hydroxylated (101) face of α-cristobalite SiO2 with 4.9 OH nm⁻² present as single silanols, gain peak (mostly the O-H stretch of weakly hydrogen-bonded OH bonded to Si; the lower in wavenumber of 2 such) in the infrared difference spectrum (after less before, reacting groups only, field normal to the surface, 20 cm-1 line width) of the step O-H* + HfCp2Me2 → O-Hf(C5H5)2Me* + CH4, 1.6 nm² cell / r2SCAN+rVV10 (remark: not checked against measurements; the product may have lower forms) / gain in integrated IR intensity per cell, taken as that of one line of matching height 170 km/mol